crystal, case, functional, remark, isotropic component of the ¹⁷O hyperfine tensor [MHz], smallest-magnitude ¹⁷O A-tensor principal component [MHz], intermediate-magnitude principal component of the oxygen-17 hyperfine interaction [MHz], largest-magnitude principal value of the ¹⁷O hyperfine tensor [MHz]
amorphous-phase InGaZnO₄, "O atom (neighbours Ga at 1.82 Å (which has 3 O), Ga at 1.96 Å (5 O), In at 2.14 Å (6 O); 3.2 Å from the defect) at an O vacancy (charge +1; the missing O was bonded to 2 In and 1 Ga; nearest metals Ga at 1.9 Å, In at 2.1 Å, In at 3.0 Å, Ga at 3.7 Å and Ga at 3.7 Å)", r²SCAN, not checked against measurements; a learned potential made the glass; it may ionize in a larger cell; this form is never the stable one in HSE06, -39.5, -32.2, -32.4, -54.1